Calculated properties

[r2SCAN] diffusion of Cu along the coincidence interface between Rh(111) and Ti-terminated TiN(111), matched at 16:13 surface cells, rotated by 13.9°, TiN strained by -0.4% and -0.4% (remark: this method missed its lab check; an idealized interface; metastable, as the host can rebuild around the defect): energy of the pair of substitutional Cu and a vacancy on Rh sites above the most stable state of Cu there = 1.40 eV